crystal; space group; system; method; remark; me* [mₑ]; measured
Ca5ZnO6; No. 187; -; PBE; -; 0.50; -
Cu2Sc2S3Se; No. 5; -; GLLB-SC; -; 1.00; -
K2Li2TeSe3; No. 156; 0.5 GPa; PBE+D3(BJ); -; 0.31; -
GeSnS4; No. 82; -; WC; -; 0.35; -
BP; P-6m2; -; GLLB-SC; -; 0.36; BP (zincblende, F-43m): electron mass = 0.67 m_e (300 K)
Sr2AlNbO6; No. 123; constrained to the Sr2ScNbO6 lattice; LDA; -; 0.40; -
LaLuO3; No. 156; -; PBE; doubtful; 1.30; -
Li7TaO6; No. 146; ε_biax = +1.5% in the (0001) plane, all other strains zero; r²SCAN; doubtful; 2.71; -